Calculated properties

Task: estimate the PBEsol result for the band of the O-H stretch of hydrogen-bonded OH bonded to Si (the higher in wavenumber of 2 such; one mode per cell) at the reacting site after the step Hf-O-H* + ZnEt2 → Hf-O-ZnEt* + C2H6 (earlier: HfCl4 binds at O-H and loses Cl as HCl, then H2O replaces the grafted group's Cl with OH, releasing HCl (three times)) on Q³ α-cristobalite SiO2(101) surface (4.9 SiOH nm⁻²) (slab model with a cell area of 1.6 nm²) (remark: not checked against measurements; another conformer than in r2SCAN+rVV10; the product may have lower forms).
Answer: infrared intensity per cell for polarization perpendicular to the surface 260 km/mol